First-principles data

formula & space group & system & method & remark & result & observed \\
\hline
SnGeSi2O8 & P1 & +1.5% biaxial strain in the (001) plane & HSE06@PBE & - & calculated smallest direct gap 4.888 eV & - \\
Mg4AlSb & R-3m & - & PET-OMAD-S (machine-learned potential) & without LO-TO splitting & top optical phonon 313 cm-1 & - \\
ZnGe$_{2}$HfO$_{5}$ & P3m1 & - & HSE06@PBE & doubtful: the step to a band edge, which was taken from another method's bands, may not hold here & calculated smallest direct gap 1.969 eV & - \\
indium aluminum oxide InAlO$_{3}$ & R$\bar{3}$c & on the lattice of YAlO3 & PBE & - & hole mass (harmonic mean over directions) 0.725 m_e & - \\
FeSi & P63/mmc & started as NiAs type & LDA & doubtful: it includes the strain energy of another functional's geometry & energy relative to the P213 structure 194.0 meV/atom & - \\
hafnium cobalt nickel silicide HfCoNiSi$_{2}$ & I$\bar{4}$m2 & - & RPBE & - & density of states within about 0.2 eV of the Fermi level 0.580 states/eV per atom; spin polarisation near the Fermi level 5.94 %; largest spin moment on one atom 0.492 μB & - \\
Cd$_{3}$Mg$_{3}$SeTe$_{5}$ & P3m1 & +3.6% biaxial strain in the (10-10) plane, other dimensions held & PET-MAD-S 1.6 (machine-learned potential) & - & energy relative to the unstrained cell 21.93 meV/atom; mean in-plane stress, positive in tension 2.719 GPa & - \\
Co$_{3}$Ag$_{3}$Sn$_{2}$ intermetallic & Pmm2 & +2% biaxial strain in the (100) plane & PBE & doubtful: the k-mesh, or the interpolation on it, may be too coarse & net moment 0.59 μB/atom & - \\
MoReTe4 & P-6m2 & - & rVV10 & - & volume 26.8 Å³/atom & - \\
molybdenum(VI) sulfide & - & freestanding sheet, -0.75% uniaxial strain along a shortest lattice vector & PBE & doubtful: the cells may differ in a second way, such as a distortion that only some of them made, so their differences needn't come from the stated change & mean electron mass 1.50 m_e & - \\
In3GaN4 & R3m & - & PBEsol & - & volume 14.5 Å³/atom & - \\
Ge4Te3Se & Pm-3m & - & SevenNet-0 (machine-learned potential) & without LO-TO splitting & top optical phonon 83 cm-1 & - \\
Ni$_{3}$Al$_{7}$ intermetallic & Im$\bar{3}$m & - & EAM (force field) & - & volume 16.6 Å³/atom & - \\
TiTaCo$_{8}$Cu$_{2}$ intermetallic & R3m & -3% uniaxial strain along [0001], other dimensions held & MACE-MPA-0 (machine-learned potential) & - & energy relative to the unstrained cell 12.23 meV/atom; uniaxial stress, positive in tension -11.27 GPa & - \\
ScBa$_{2}$SbO$_{6}$ & P4/mmm & - & PBEsol & doubtful & hole mass (harmonic mean over directions) 1.621 m_e & - \\
NiFe$_{9}$ intermetallic & P$\bar{6}$m2 & - & LAK & - & density of states within about 0.2 eV of the Fermi level 1.007 states/eV per atom; spin polarisation near the Fermi level -77.12 %; largest spin moment on one atom 2.856 μB & Fe0.9Ni0.1 (alloy, Im-3m): ordered moment 2.41 μB (polycrystal, for Fe, 298 K, disordered, neutron scattering) \\